Simulation summary

According to MACE-MPA-0 (machine-learned potential), BaFe2C2 (barium iron carbide) (space group I4/mmm) ((001) in-plane biaxial strain of +3%, no out-of-plane cell relaxation) has a lowest Γ-point phonon frequency excluding acoustic modes (imaginary reported as negative) of 48.68 cm^-1.
According to DFT-PBEsol, YAlWS6 (yttrium aluminum tungsten sulfide) (space group P312) has a lowest Γ-point phonon frequency excluding acoustic modes (imaginary reported as negative) of -68.14 cm^-1.
According to DFT-PBEsol, Y4AgZn (space group P4/mmm) has a lowest Γ-point phonon frequency excluding acoustic modes (imaginary reported as negative) of 62.27 cm^-1.
According to DFT-PBEsol, Nb4CN (space group Cmmm) (lattice parameters set to Hf4CN values) has a lowest Γ-point phonon frequency excluding acoustic modes (imaginary reported as negative) of -40.09 cm^-1.
According to DFT-PBEsol, CuSi2P3 (space group Imm2) (-2% biaxial strain in the (100) plane) has a lowest Γ-point phonon frequency excluding acoustic modes (imaginary reported as negative) of 81.83 cm^-1, a lattice thermal conductivity at 300 K, averaged over x, y and z of 27.02 W m⁻¹ K⁻¹ and an orientation-averaged phonon thermal conductivity at 300 K for isotopically pure material of 27.50 W m⁻¹ K⁻¹.
At the HISS level, CaPtSiGe2 (space group I4mm) (+1.2% (110) biaxial strain) shows a lowest Γ-point phonon frequency excluding acoustic modes (imaginary reported as negative) of 106.9 cm^-1.
At the PET-OMat-S+D3(BJ) (machine-learned potential) level, MgAl2Se4 (magnesium aluminum selenide) (space group I-42m) shows a lowest Γ-point phonon frequency excluding acoustic modes (imaginary reported as negative) of 84.09 cm^-1, a lattice thermal conductivity at 300 K, averaged over x, y and z of 10.13 W m⁻¹ K⁻¹, a basal-plane (⊥ c) lattice thermal conductivity at T = 300 K of 12.27 W m⁻¹ K⁻¹, a c-axis lattice thermal conductivity at 300 K of 5.840 W m⁻¹ K⁻¹ and an orientation-averaged phonon thermal conductivity at 300 K for isotopically pure material of 10.67 W m⁻¹ K⁻¹.
At the HISS level, BaSr3O4 (space group Pm-3m) (+2% biaxial strain in the (001) plane, other dimensions held) shows a lowest Γ-point phonon frequency excluding acoustic modes (imaginary reported as negative) of 87.53 cm^-1.